At the HSE12 level, the (10-10) surface of Hf2GaN (P63/mmc) (5.5 Å film) shows a density of states within about 0.2 eV of the Fermi level of 0.184 states/eV per atom. At the HSE06 level, a film with its surfaces parallel to the (0001) planes of Mg6Ir2Rh (≈8-Å-thick layer, indices in the ordered crystal's lattice basis) shows a density of states within about 0.2 eV of the Fermi level of 0.325 states/eV per atom. At the PBEsol level, the (100) surface of La4Ag3Sn (I4/mmm) (5.4 Å film) shows a density of states within about 0.2 eV of the Fermi level of 1.374 states/eV per atom. According to r2SCAN, Ta3W2Mo2 (No. 2) has a density of states within about 0.2 eV of the Fermi level of 0.587 states/eV per atom. At the rMS-RPBEl level, a B2 GdAl(110) slab (film thickness 5.1 Å) shows a density of states within about 0.2 eV of the Fermi level of 0.812 states/eV per atom, a spin polarisation near the Fermi level of 23.43 % and a largest spin moment on one atom of 7.064 μB. According to HSE06, the (10-10) surface of Ta3V3Rh2 (R32) (4.0 Å film) has a density of states within about 0.2 eV of the Fermi level of 0.520 states/eV per atom. At the r2SCAN+SOC level, the (100) surface of LaAgCu (C2/m) (8.1 Å film) shows a density of states within about 0.2 eV of the Fermi level of 0.814 states/eV per atom. At the HSE06 level, an Y2AgSe(001) slab (No. 63) (film thickness 6.2 Å) shows a density of states within about 0.2 eV of the Fermi level of 0.650 states/eV per atom. At the LDA level, a Nb3Ru(001) slab (No. 63) (film thickness 6.8 Å) shows a density of states within about 0.2 eV of the Fermi level of 1.036 states/eV per atom. At the r2SCAN level, a PtAuSn4(101) slab (No. 123) (film thickness 7.6 Å) (remark: doubtful) shows a density of states within about 0.2 eV of the Fermi level of 0.369 states/eV per atom. At the r2SCAN level, a Sc2SiSe(11-20) slab (No. 166) (film thickness 11.3 Å) shows a density of states within about 0.2 eV of the Fermi level of 0.295 states/eV per atom. At the r2SCAN+SOC level, BaIrGe (No. 129) shows a density of states within about 0.2 eV of the Fermi level of 0.626 states/eV per atom. According to r2SCAN, the (10-10) surface of V3Mo3Sb2 (R32) (8.1 Å film) has a density of states within about 0.2 eV of the Fermi level of 0.781 states/eV per atom. At the r2SCAN+SOC level, a Sr2BiF2(101) slab (No. 139) (film thickness 7.8 Å) shows a density of states within about 0.2 eV of the Fermi level of 0.276 states/eV per atom. At the r2SCAN+rVV10 level, a MgNi4As2(001) slab (No. 136) (film thickness 7.3 Å) shows a density of states within about 0.2 eV of the Fermi level of 0.894 states/eV per atom. At the PBEsol level, Mg3Y3Pd2Au (P-62m) shows a density of states within about 0.2 eV of the Fermi level of 0.809 states/eV per atom.